First-principles data

Within HSE, HfMo2Ti2S5Se5 [Cm] (remark: doubtful: it includes the strain energy of another functional's geometry) is found to have an enthalpy of mixing ΔH_mix from the Cm end members Hf3Ti2S5Se5 and Mo3Ti2S5Se5 of 59.95 meV atom⁻¹.

Ti2MoHf2S5Se5 [Cm] was studied in BEEF-vdW (remark: doubtful: it includes the strain energy of another functional's geometry), where its enthalpy of mixing ΔH_mix from the Cm end members Hf3Ti2S5Se5 and Mo3Ti2S5Se5 equals 35.16 meV atom⁻¹.